formula & method & remark & result \\
\hline
NH2NH* dissociation into NH2* and NH* on Mo(111) & harmonic transition-state theory on optB88-vdW//rev-vdW-DF2 & the same calculation in rev-vdW-DF2 missed its lab check on barriers & log10 of the forward rate constant in s⁻¹ (200 °C) 10.8; log10 of the forward rate constant in s⁻¹ (300 °C) 11.3; log10 of the forward rate constant in s⁻¹ (400 °C) 11.6; log10 of the backward rate constant in s⁻¹ (300 °C, per site at unit coverages) -7.2 \\
the reaction CH3CCH* → CH3CC* + H* on Al/Co-terminated CoAl(110) & harmonic transition-state theory on rev-vdW-DF2 & this method missed its lab check on barriers & log10 of the forward rate constant in s⁻¹ (200 °C) 4.9; log10 of the forward rate constant in s⁻¹ (300 °C) 6.5; log10 of the forward rate constant in s⁻¹ (400 °C) 7.7; log10 of the backward rate constant in s⁻¹ (300 °C, per site at unit coverages) 5.5; log10 of the reaction probability per collision from the gas (300 °C) 0.0 \\
CH3CH(CH)OH(a) → CH3C(CH)OH(a) + H(a) on the Rh(111) facet & harmonic transition-state theory on optB88-vdW//rev-vdW-DF2 & the same calculation in rev-vdW-DF2 missed its lab check on barriers & log10 of the forward rate constant in s⁻¹ (200 °C) 9.0; log10 of the forward rate constant in s⁻¹ (300 °C) 9.8; log10 of the forward rate constant in s⁻¹ (400 °C) 10.4; log10 of the backward rate constant in s⁻¹ (300 °C, per site at unit coverages) 6.9 \\
the reaction CH3C(C)CH* → CH3CC* + CH* on Ni(111) & harmonic transition-state theory on optB88-vdW//rev-vdW-DF2 & the same calculation in rev-vdW-DF2 missed its lab check on barriers & log10 of the forward rate constant in s⁻¹ (200 °C) 3.0; log10 of the forward rate constant in s⁻¹ (300 °C) 4.8; log10 of the forward rate constant in s⁻¹ (400 °C) 6.1; log10 of the backward rate constant in s⁻¹ (300 °C, per site at unit coverages) 4.1 \\